Formula	System	Functional	Remark	Infrared intensity (per cell, field normal to the surface) [km/mol]
α-cristobalite SiO2(101) with 4.9 single silanols per nm²	band of the antisymmetric Ga-C stretch of CH3 bonded to Ga (2 modes per cell) at the reacting site after the step Hf-O-H* + GaMe3 → Hf-O-GaMe2* + CH4 (earlier: HfCl4 binds at O-H and loses Cl as HCl, then H2O replaces the grafted group's Cl with OH, releasing HCl (three times)), 1.6 nm² cell	r²SCAN+rVV10	not checked against measurements; the product may have lower forms; less sure, as it couples to atoms that were held	19